Calculated properties

At the HSE level, monoclinic Be3(BO3)(CO3)(OH) (P21, No. 4) shows a calculated direct band gap of 7.51 eV, a ρ of 2.16 g/cm³ and an energy above the convex hull of competing phases of 37 meV per atom.

According to r²SCAN, rhombohedral MgSc2MoO6 (R3, No. 146) has an incompressibility of 183 GPa.

At the r²SCAN level, monoclinic Hf3TiN (C2/m, No. 12) shows a ρ of 11.26 g/cm³, an energy above the convex hull of competing phases of 90 meV per atom, an atomization energy per atom of 6.49 eV/atom and a total density of states (TDOS) at EF of 0.96 per eV per atom.

According to r²SCAN, rhombohedral HfMo2O6 (R32, No. 155) has a net magnetic moment μ of 0.0 μ_B/atom.

At the r2SCAN+rVV10 level, orthorhombic CoMn2S3 (Pmmn, No. 59) shows a net magnetic moment μ of 0.0 μ_B/atom.

According to r²SCAN, monoclinic BaCu3NbO5 (Pc, No. 7) has a net magnetic moment μ of 0.0 μ_B/atom.

At the r²SCAN level, tetragonal SrMn2Ge (P4/nmm, No. 129) shows a ρ of 5.13 g/cm³, an energy above the convex hull of competing phases of 8 meV per atom, an atomization energy per atom of 3.45 eV/atom and a total density of states (TDOS) at EF of 0.18 per eV per atom.

According to r2SCAN+U, monoclinic CuHgO2 (P21/c, No. 14) has a volume per atom of 13 Å3/atom.

At the r²SCAN level, monoclinic Mo4C (P21/c, No. 14) shows a volume per atom of 14 Å3/atom.

At the r²SCAN level, triclinic Ca2Ge2O6(O2) (P-1, No. 2) shows a largest local moment of 0.65 μB, a μ0M of 0.05 T and a lowest energy among non-FM spin configurations, referenced to FM of -39 meV per magnetic atom.

According to r²SCAN, trigonal CaCo2N2 (P-3m1, No. 164) has a net magnetic moment μ of 0.0 μ_B/atom.

According to r2SCAN+rVV10, TlPb2SbO4 (Pmn21) has a formation enthalpy of -1.3 eV/atom.

At the r2SCAN+rVV10 level, the tetragonal Hg2SnSiAs4 (123) surface (I-4, No. 82) shows a surface formation energy of 0.7 J/m².

According to r²SCAN, monoclinic Zr2CoSi (P21/m, No. 11) (ISPIN = 1) has a volume per atom of 17 Å3/atom.

According to r²SCAN, the (112) surface of NaCr3Se5 (Cmcm) has a surface formation energy of 0.5 J/m².

At the r²SCAN level, tetragonal ThTi6N2 (I4/mmm, No. 139) shows a formation enthalpy of -0.8 eV/atom.

At the r²SCAN level, Zr5GaBi (Pm) shows a volume per atom of 22 Å3/atom.

At the r²SCAN level, monoclinic LaMg2GaO5 (P21/c, No. 14) shows a volume per atom of 11 Å3/atom.

According to r²SCAN, Ba3Sc2N4 (C2/c) has a ρ of 5.08 g/cm³ and an atomization energy per atom of 4.87 eV/atom.

According to r²SCAN, orthorhombic Fe5Ni5Si6 (Amm2, No. 38) has a ρ of 6.84 g/cm³, an energy above the convex hull of competing phases of 25 meV per atom, an atomization energy per atom of 5.03 eV/atom and a total density of states (TDOS) at EF of 0.31 per eV per atom.

At the r2SCAN+U level, monoclinic SrCoO2F (P21, No. 4) shows a ρ of 5.23 g/cm³ and an energy above the convex hull of competing phases of 32 meV per atom.

At the r²SCAN level, trigonal YTiRuO6 (P-31c, No. 163) shows a net magnetic moment μ of 0.0 μ_B/atom.

At the r²SCAN level, hexagonal Sc3Ge2 (P63mc, No. 186) shows a volume per atom of 20 Å3/atom.

At the PBEsol+DMFT at 600 K with a fixed double counting, paramagnetic level, TiNb2S4 (Pnnm) (double counting: fixed, bands: pbesol, kelvin: 600) shows a paramagnetic DMFT band gap of 0.0 eV, a mass enhancement m*/m from DFT+DMFT of 1.85, a DMFT Sommerfeld coefficient per mole of formula units of 9.1 mJ/(mol K²), a maximum persistent local moment μ_loc (one Cartesian component, paramagnetic DMFT) of 0.78 μB and a largest DMFT instantaneous on-site magnetic moment (z component) of 1.72 μB.